| compound | space group | case | method | result |
|---|---|---|---|---|
| rhombohedral AgPt<sub>2</sub>Mg<sub>4</sub> | R-3m, no. 166 | Cd atom occupying an Ag lattice site, substituted fraction x = 1/4 | r2SCAN+rVV10 | electronic density of states near the Fermi level (within about 0.4 eV) 0.327 states/eV per atom |
| CaCuSn | P4/nmm | Ni substituting for Cu, 1 in 8 | vdW-DF3-opt2 | electronic density of states near the Fermi level (within about 0.4 eV) 0.530 states/eV per atom |
| tetragonal NiCo<sub>2</sub>Ir | P4/mmm, no. 123 | - | r2SCAN meta-GGA | electronic density of states near the Fermi level (within about 0.4 eV) 0.843 states/eV per atom; DOS spin polarization near E<sub>F</sub> -41.24 %; maximum spin magnetic moment on a single atom 2.120 μ_B |
| orthorhombic VZnO<sub>3</sub> | Pnma, no. 62 | - | DFT (PBEsol) | electronic density of states near the Fermi level (within about 0.4 eV) 0.433 states/eV per atom; DOS spin polarization near E<sub>F</sub> 82.94 %; maximum spin magnetic moment on a single atom 0.852 μ_B |
| tetragonal NiV | P4/nmm, no. 129 | - | BLYP | electronic density of states near the Fermi level (within about 0.4 eV) 0.973 states/eV per atom |
| monoclinic MoZr<sub>5</sub>Hf<sub>2</sub>C<sub>4</sub>N<sub>4</sub> | Cm, no. 8 | two solute atoms far from each other | SG4 | electronic density of states near the Fermi level (within about 0.4 eV) 0.285 states/eV per atom |
| monoclinic Sc<sub>4</sub>As<sub>2</sub>SeS | P2/m, no. 10 | neutral interstitial N, supercell size: 32 atoms | DFT (PBEsol) | electronic density of states near the Fermi level (within about 0.4 eV) 0.362 states/eV per atom |
| A15 IrV<sub>3</sub> | Pm-3n, no. 223 | - | r2SCAN meta-GGA | electronic density of states near the Fermi level (within about 0.4 eV) 0.735 states/eV per atom |
| SnSTe | I41md | As substituting for Te, 1 in 8 | AM05 | electronic density of states near the Fermi level (within about 0.4 eV) 0.338 states/eV per atom |
| rhombohedral AuCoRh<sub>2</sub>La<sub>6</sub> | R3, no. 146 | neutral La monovacancy (site 1 of 2), supercell size: 30 atoms | DFT (PBEsol) | electronic density of states near the Fermi level (within about 0.4 eV) 0.835 states/eV per atom |
| orthorhombic Ag<sub>5</sub>IrSc<sub>6</sub> | Cmmm, no. 65 | - | HSE06 hybrid DFT | electronic density of states near the Fermi level (within about 0.4 eV) 0.553 states/eV per atom |
| rhombohedral RhTi<sub>3</sub>Hf<sub>2</sub> | R-3m, no. 166 | neutral Ti-on-Hf antisite defect, supercell size: 24 atoms | r2SCAN meta-GGA | electronic density of states near the Fermi level (within about 0.4 eV) 1.208 states/eV per atom |
| tetragonal Pd<sub>4</sub>LaP<sub>2</sub> | P4<sub>2</sub>/mnm, no. 136 | - | r2SCAN meta-GGA | electronic density of states near the Fermi level (within about 0.4 eV) 0.585 states/eV per atom |
| orthorhombic AlPt<sub>4</sub>Sc<sub>2</sub>Si | Amm2, no. 38 | Zn atom occupying a Pt lattice site (next to 2 Al, 4 Pt, 4 Sc and 1 Si), substituted fraction x = 1/24 | r2SCAN meta-GGA | electronic density of states near the Fermi level (within about 0.4 eV) 0.297 states/eV per atom |
| rhombohedral GeSi<sub>3</sub>C | R-3m, no. 166 | - | r2SCAN+SOC | electronic density of states near the Fermi level (within about 0.4 eV) 0.053 states/eV per atom |
| hexagonal In<sub>2</sub>Pd<sub>3</sub>La | P6<sub>3</sub>/mmc, no. 194 | - | MS-B86bl | electronic density of states near the Fermi level (within about 0.4 eV) 0.531 states/eV per atom |